Simulation summary

Task: estimate the DFT (PBEsol) result for Nb<sub>3</sub>WMo<sub>2</sub>(100) surface (Cmmm, no. 65) (6.8 Å slab).
Answer: DOS within ~0.2 eV of E<sub>F</sub> 1.147 states/eV per atom

Q: What does HSE06 hybrid DFT give for CrB-type MnB(100) surface (5.8 Å slab)?
A: The DOS within ~0.2 eV of E<sub>F</sub> is 0.271 states/eV per atom, the spin polarisation near the Fermi level is 6.07 % and the maximum spin magnetic moment on a single atom is 3.805 μB.

Task: estimate the r²SCAN+rVV10 result for the (10-10) surface of Sc2ZrAl6 (P6/mmm) (13.3 Å film).
Answer: DOS within ~0.2 eV of E<sub>F</sub> 0.430 states/eV per atom

Task: estimate the r²SCAN+rVV10 result for L21 TaNi<sub>2</sub>Ga.
Answer: DOS within ~0.2 eV of E<sub>F</sub> 0.508 states/eV per atom and average band velocity magnitude at E<sub>F</sub> 3.923 10⁵ m/s

Q: What does PBEsol+SOC give for a (10-10)-oriented film of La<sub>2</sub>Ir (ca. 11 Å thick, outermost lanthanum exchanged for lutetium)?
A: The DOS within ~0.2 eV of E<sub>F</sub> is 0.723 states/eV per atom.

Q: What does DFT (PBEsol) give for CrIr<sub>2</sub>Pd(11-20) surface (R-3m, no. 166) (8.0 Å slab)?
A: The DOS within ~0.2 eV of E<sub>F</sub> is 0.980 states/eV per atom.

Q: What does r2SCAN meta-GGA give for the (110) surface of YAl (Pm-3m) (10.1 Å film)?
A: The DOS within ~0.2 eV of E<sub>F</sub> is 0.551 states/eV per atom.

Q: What does DFT (PBEsol) give for SrLa2Sn2 (P4/mbm)?
A: The DOS within ~0.2 eV of E<sub>F</sub> is 0.782 states/eV per atom.

Task: estimate the HSE12s result for a (101) film of Rh5Zn (about 10 Å thick ({331} on the underlying cubic axes), with Ir for the outermost Rh).
Answer: DOS within ~0.2 eV of E<sub>F</sub> 0.798 states/eV per atom

Q: What does HSEsol+SOC give for Ti<sub>2</sub>MoAl(110) surface (P4/mmm, no. 123) (11.4 Å slab)?
A: The DOS within ~0.2 eV of E<sub>F</sub> is 0.658 states/eV per atom.

Q: What does r²SCAN+SOC give for ZrIrCu (Cmcm, no. 63)?
A: The DOS within ~0.2 eV of E<sub>F</sub> is 0.552 states/eV per atom.

Task: estimate the HSE06 hybrid DFT result for Hf<sub>2</sub>ZrTiN<sub>2</sub>(010) surface (Amm2, no. 38) (11.2 Å slab).
Answer: DOS within ~0.2 eV of E<sub>F</sub> 0.479 states/eV per atom